- Ba6O5F [C2/m]: HISS mean density of states in a window of roughly ±0.4 eV centred on E_F 0.166 states/eV per atom
- Hf3ZrC2Sn2 [P3m1], neutral C vacancy (next to 3 Hf and 3 Zr), 32-atom cell: r²SCAN+SOC mean density of states in a window of roughly ±0.4 eV centred on E_F 0.410 states/eV per atom
- Ni3CuAl2 [#123], neutral missing Ni atom (VNi) (next to 4 Al, 4 Cu and 6 Ni), 24-atom host supercell: BLYP (remark: doubtful: the average over energy may be far from the value at the Fermi level itself, and can even change the other way) mean density of states in a window of roughly ±0.4 eV centred on E_F 0.451 states/eV per atom
- BaSrZn2 [#160]: r²SCAN+SOC mean density of states in a window of roughly ±0.4 eV centred on E_F 0.931 states/eV per atom
- Hf3SSe3Te2 [#156], neutral missing Te atom (VTe) (site 1 of 2), 36-atom host supercell: r²SCAN+D3(BJ) mean density of states in a window of roughly ±0.4 eV centred on E_F 0.257 states/eV per atom
- Fe6AlGa2B6 [#12]: PBEsol mean density of states in a window of roughly ±0.4 eV centred on E_F 0.501 states/eV per atom, spin polarization P close to the Fermi level -10.92 %, largest single-site spin moment (m_max) 1.252 μ_B, mixing enthalpy with respect to Cmmm Fe2AlB2 and Cmmm Fe2GaB2 -1.413 meV per atom
- KRuO3 [#148], neutral missing Ru atom (VRu), 70-atom host supercell: HISS (remark: doubtful: the cells may differ in a second way, such as a distortion that only some of them made, so their differences needn't come from the stated change) mean density of states in a window of roughly ±0.4 eV centred on E_F 0.145 states/eV per atom
- TiW2Al5 [P4/mmm], neutral Al-on-Ti antisite, 32-atom cell: HSE06 mean density of states in a window of roughly ±0.4 eV centred on E_F 0.414 states/eV per atom
- γ-Nb4N3, substitutional P impurity at the N site (PN) (site 2 of 2), substituted fraction x = 1/15: HSE12s mean density of states in a window of roughly ±0.4 eV centred on E_F 0.355 states/eV per atom
- RhCo6Ni2Al3 [#69]: PBEsol (remark: doubtful: it relaxed to a cell whose proportions differ from the given one's by over 8%) mean density of states in a window of roughly ±0.4 eV centred on E_F 1.195 states/eV per atom, spin polarization P close to the Fermi level -45.90 %, largest single-site spin moment (m_max) 1.321 μ_B
- Ag2AlTeSe4 [P1]: GAM mean density of states in a window of roughly ±0.4 eV centred on E_F 0.370 states/eV per atom
- MgTaPd6 [#123], substitutional Cu impurity at the Mg site (CuMg), substituted fraction x = 1/4: r²SCAN+rVV10 mean density of states in a window of roughly ±0.4 eV centred on E_F 0.527 states/eV per atom
- ZrMn6AlSn5 [P-6m2], Pb substituting for Sn (site 3 of 4), 1 in 15: BEEF-vdW mean density of states in a window of roughly ±0.4 eV centred on E_F 0.598 states/eV per atom, spin polarization P close to the Fermi level 1.33 %, total magnetization of the cell 36.58 μ_B, largest single-site spin moment (m_max) 2.249 μ_B
- CrCoGe [#194], substitutional Ga impurity at the Ge site (GaGe), substituted fraction x = 1/12: HSE06 mean density of states in a window of roughly ±0.4 eV centred on E_F 0.351 states/eV per atom, spin polarization P close to the Fermi level 23.55 %, total magnetization of the cell 42.2 μ_B, largest single-site spin moment (m_max) 2.962 μ_B
- Ge3Sn5 [I-42m]: r2SCAN mean density of states in a window of roughly ±0.4 eV centred on E_F 0.052 states/eV per atom
- Cu3Au-type PtCu3, substitutional Sc impurity at the Pt site (ScPt), substituted fraction x = 1/8: r2SCAN mean density of states in a window of roughly ±0.4 eV centred on E_F 0.373 states/eV per atom